DFT results

Q: What does r²SCAN+U fit to orders give for F1 Fe1 H2 O2 (space group Cc) (transition: Néel)?
A: The Weiss temperature θ from a fit to spin-configuration energies is -685 K, the spin-wave bandwidth (total-energy mapping method) is 66 meV and the magnon velocity v_m by energy-mapping analysis is 23.0 km s⁻¹.

Q: What does r²SCAN+rVV10 fit to orders give for Cr1 Ga1 Te3 (space group R3m) (transition: Néel)?
A: The Weiss temperature θ from a fit to spin-configuration energies is 391 K and the spin-wave bandwidth (total-energy mapping method) is 102 meV.

Q: What does r²SCAN+U fit to orders give for Ba1 Fe2 O4 (space group P-62c) (transition: Néel)?
A: The Weiss temperature θ from a fit to spin-configuration energies is -1456 K, the spin-wave bandwidth (total-energy mapping method) is 145 meV and the magnon velocity v_m by energy-mapping analysis is 46.7 km s⁻¹.

Task: estimate the r²SCAN+U fit to orders result for K1 Mn2 O4 (space group P2_1/m) (transition: Néel).
Answer: Weiss temperature θ from a fit to spin-configuration energies 21 K, spin-wave bandwidth (total-energy mapping method) 32 meV and magnon velocity v_m by energy-mapping analysis 2.0 km s⁻¹

Task: estimate the r²SCAN+U fit to orders result for Br6 Fe1 K2 V1 (space group P2_1/c) (transition: Curie).
Answer: Weiss temperature θ from a fit to spin-configuration energies 28 K, spin-wave bandwidth (total-energy mapping method) 9 meV and spin-wave stiffness D from energy mapping 20 meV Å²

Q: What does r²SCAN+U fit to orders give for Co1 F2 (space group P-3m1) (transition: Curie)?
A: The Weiss temperature θ from a fit to spin-configuration energies is -29 K, the spin-wave bandwidth (total-energy mapping method) is 15 meV and the spin-wave stiffness D from energy mapping is 44 meV Å².
In experiments on Co1 F2 (P42/mnm), the Curie-Weiss temperature is -53 K.

Q: What does r²SCAN+U fit to orders give for F4 Fe1 Li1 (space group P-42_1m) (transition: Néel)?
A: The Weiss temperature θ from a fit to spin-configuration energies is -217 K, the spin-wave bandwidth (total-energy mapping method) is 22 meV and the magnon velocity v_m by energy-mapping analysis is 7.3 km s⁻¹.

Q: What does r²SCAN+U+rVV10 fit to orders give for PbMn2O4 (space group Ama2) (transition: Néel)?
A: The Weiss temperature θ from a fit to spin-configuration energies is -52 K, the spin-wave bandwidth (total-energy mapping method) is 17 meV and the magnon velocity v_m by energy-mapping analysis is 4.5 km s⁻¹.

Q: What does r²SCAN+U fit to orders give for Mn3 O6 Ti1 (space group R3) (transition: Curie)?
A: The Weiss temperature θ from a fit to spin-configuration energies is -37 K.

Q: What does r²SCAN+U fit to orders give for CsCoFeO4 (space group P312)?
A: The Weiss temperature θ from a fit to spin-configuration energies is -2544 K, the magnon velocity v_m by energy-mapping analysis is 67.1 km s⁻¹ and the mean-field Néel temperature T_N from energy mapping is 2305 K.

Task: estimate the r²SCAN+U fit to orders result for F6 Ni1 Pd1 Rb2 (space group I4/mmm) (transition: Néel).
Answer: Weiss temperature θ from a fit to spin-configuration energies -68 K, spin-wave bandwidth (total-energy mapping method) 18 meV and magnon velocity v_m by energy-mapping analysis 10.8 km s⁻¹

Task: estimate the r²SCAN+U fit to orders result for Co1 O8 Rb1 Se2 (space group P-3).
Answer: Weiss temperature θ from a fit to spin-configuration energies 18 K